Hf2NbCrC4 (hafnium niobium chromium carbide) in R-3m | r²SCAN | magnetic moment per atom 0.0 Bohr magnetons per atom
ThSiO4 in I41/amd | r²SCAN | magnetic moment per atom 0.0 Bohr magnetons per atom
CsZr3F13 in R-3m | r²SCAN+rVV10 | magnetic moment per atom 0.0 Bohr magnetons per atom
Cu3Zn3In intermetallic in P2_1/m | r²SCAN | magnetic moment per atom 0.0 Bohr magnetons per atom
LaVAl2 intermetallic in P-1 | r²SCAN | magnetic moment per atom 0.0 Bohr magnetons per atom
GaCoGeO5 in P2_1/c | r²SCAN+U | magnetic moment per atom 0.0 Bohr magnetons per atom
VGaSi2 (vanadium gallium silicide) in C2 | r²SCAN (remark: the magnetic order is undecided) | magnetic moment per atom 0.1 Bohr magnetons per atom
Ti4Si (titanium silicide) in P-1 | r²SCAN | magnetic moment per atom 0.0 Bohr magnetons per atom
Cu2Fe2WS5 (copper iron tungsten sulfide) in P-1 | r²SCAN+rVV10 | magnetic moment per atom 0.0 Bohr magnetons per atom
MoRh2Cu intermetallic in I-4m2 | r²SCAN | magnetic moment per atom 0.0 Bohr magnetons per atom
Ti2Pt3Ag intermetallic in P4/mmm | r²SCAN (remark: the magnetic order is undecided) | magnetic moment per atom 0.0 Bohr magnetons per atom
LaVS4 in P1 | r²SCAN+rVV10 | magnetic moment per atom 0.0 Bohr magnetons per atom
ThCr2Si2-type BaRu2As2 in I4/mmm | r²SCAN | magnetic moment per atom 0.0 Bohr magnetons per atom
GaNbMoO7 in P1 | r²SCAN+rVV10 | magnetic moment per atom 0.0 Bohr magnetons per atom
ZnPtCrO3 in P3m1 | r²SCAN+U (remark: the magnetic order is undecided) | magnetic moment per atom 0.5 Bohr magnetons per atom
Zr3Cd2B4 in R3m | r²SCAN | magnetic moment per atom 0.0 Bohr magnetons per atom
LiMgNbO4 (lithium magnesium niobium oxide) in P4_122 | r²SCAN | magnetic moment per atom 0.0 Bohr magnetons per atom
Pd4Hg5Te (palladium mercury telluride) in P-4m2 | r²SCAN+rVV10 | magnetic moment per atom 0.0 Bohr magnetons per atom
NiAs2O6 in P4_2/mnm | r²SCAN+U | magnetic moment per atom 0.0 Bohr magnetons per atom
SrV2O5 (strontium vanadium oxide) in C2/c | r²SCAN+U (remark: the magnetic order is undecided) | magnetic moment per atom 0.2 Bohr magnetons per atom
titanium oxynitrate in Pnma | r²SCAN+rVV10 | magnetic moment per atom 0.0 Bohr magnetons per atom
Fe5Ta3O15 in C2/c | r²SCAN | magnetic moment per atom 0.0 Bohr magnetons per atom
Ge2S4F in P2_1/c | r²SCAN+rVV10 | magnetic moment per atom 0.0 Bohr magnetons per atom
Na2CuCoF7 (sodium copper cobalt fluoride) in C2/c | r²SCAN+U | magnetic moment per atom 0.0 Bohr magnetons per atom